Simulation summary

Q: What does ωB97X-D3(BJ) give for the transition state of the gas-phase reaction MoOCl4 + SiF(OH)(OSiH3)2 → MoO(OSiF(OSiH3)2)Cl3 + HCl (singlet path; second reactant: a molecular model of a silanol beside a fluoride; surface modeled: silica)?
A: The distance between the Mo and Cl atoms of the bond being broken is 2.74 angstrom, the Mo-Cl Mayer bond order (breaking bond) is 0.54, the distance between the H and O atoms of the bond being broken is 1.22 angstrom, the H-O Mayer bond order (breaking bond) is 0.37, the interatomic distance R(Mo-O) of the incipient bond is 2.03 angstrom and the Mayer bond order (MBO) of the Mo–O bond being formed is 0.57.